Calculated properties

formula  symmetry  case  theory  remark  result
pre-reaction complex for the gas-phase abstraction reaction Zn(C₂H₅)₂ + O → Zn(C₂H₄)(C₂H₅) + OH  -  triplet state  PBE0-D3(BJ)//ωB97X-D3(BJ)  not checked against measurements  ΔH(298 K) relative to separated reactants -121.8 kJ mol⁻¹
wurtzite aluminum nitride  P6₃mc, No. 186  zirconium substituting for aluminum complexed with yttrium substituting for aluminum, charge 0, spin 1/2, about Cs symmetry, nucleus: Al with 4 N at 1.87 to 1.93 Å, 3.0 Å from the atom with the most spin  PBEsol on HSE06 geometries  the isotropic part lacks core polarization  isotropic component of the aluminum-27 hyperfine interaction 33.6 MHz; b(²⁷Al) = (A∥ − A_iso)/2 0.71 MHz
boron arsenide  F-43m, No. 216  fully relaxed (001)[100] shear deformation  PBEsol  the same calculation in r2SCAN missed its lab check  ideal shear strength τ_max (first peak of true stress vs. strain) 33.6 GPa
the gas-phase protolysis SiBrI3 + HI → SiI4 + HBr  -  -  r2SCAN-D4//ωB97X-D3(BJ)  the same calculation in ωB97M-V missed its lab check on activation energies  enthalpic barrier at 298 K from infinitely separated reactants along the singlet reaction path 155.4 kJ mol⁻¹
β-gallium(III) oxide  -  zinc substituting for gallium complexed with titanium substituting for gallium, global-minimum configuration found for each charge state  HSE06  the supercell may bias an open shell's anisotropy; its two charges lie on unlike sites or axes; not checked against measurements  Fermi level above EV at which the stable charge state changes between 0 and -1, for a hydrostatic volume change of -1.5% 4.093 eV; Fermi level above EV at which the stable charge state changes between 0 and -1, for a hydrostatic volume change of +1.5% 4.034 eV; (0/-1) charge transition level above the VBM at -2% biaxial strain in the (001) plane 4.111 eV; CTL (0/-1) referenced to the valence band edge at -1% strain, uniaxial loading along [100] 4.066 eV; CTL (0/-1) referenced to the valence band edge at +1% strain, uniaxial loading along [100] 4.058 eV
rearranged, otherwise clean β-Si₃N₄(0001) slab with HF adsorbed at an areal density of 9.3 nm⁻²  -  A = 1.50 nm² per surface cell  r2SCAN+rVV10  a rebuilt layer, which a real surface needn't reach  energy of the highest occupied electronic state in the slab's upper half, with the vacuum level at zero -5.62 eV; lowest unoccupied state in the upper half of the slab, referenced to the vacuum level -0.73 eV
Te-doped AlP (F-43m, 3.8×10²⁰ cm⁻³, 1.56% of P sites substituted)  -  neutral dopants in a periodic supercell, undoped r2SCAN lattice parameters, without SOC  r2SCAN  not checked against measurements  VBM energy of the doped crystal relative to the pristine VBM, after alignment at the host cores -0.019 eV; band-unfolding weight of the VBM state 99 %; Te character of the VBM 1.4 %; change in CBM energy due to doping, with the host atom cores as reference -0.034 eV; spectral weight retained by the conduction band edge 99 %; Te contribution to the conduction band minimum 1.4 %
F⁻-induced Si–O bond scission of Si(OH)₃-OH in water  -  with 1 more explicit water and 1 M etchant, adduct-forming associative path  ωB97M-V/C-PCM//B3LYP-D4  this method missed its lab check; with so few waters the separated reactants lie too high, so the etchant seems too reactive  free energy of the pre-reaction complex with respect to the isolated reactants at 25 °C -17.3 kJ mol⁻¹; Gibbs free energy change at 25 °C from the separated reactants to transition state 1 (Si-F bond-forming step) 4.1 kJ mol⁻¹; ΔG(separated reactants → intermediate adduct) at 25 °C -9.4 kJ mol⁻¹; ΔG_TS2 (Si-O breaking + H transfer, T = 25 °C, relative to the free reactants) 40.7 kJ mol⁻¹; Gibbs free energy of the product complex relative to the separated reactants at 25 °C -0.4 kJ mol⁻¹